{"compound": "NiAu3InBi", "space_group": "P3m1", "method": "PET-OMat-S (machine-learned potential)", "average volume per atom [Å³ per atom]": 20}
{"compound": "BAlN2", "space_group": "Pca21", "method": "DFT-LDA", "average volume per atom [Å³ per atom]": 8}
{"compound": "CrRuP", "space_group": "Pnma", "method": "HSE06 hybrid DFT", "net magnetization [μB per atom]": 0.0}
{"compound": "La8Pt2Se2TeS3", "space_group": "C2/m", "system": "-2.25% biaxial strain in the (100) plane", "method": "r2SCAN meta-GGA", "electronic density of states near the Fermi level (within about 0.4 eV) [states/eV per atom]": 0.593, "elastic strain energy [meV per atom]": 15.95, "average in-plane stress (tensile positive) [GPa]": -4.357}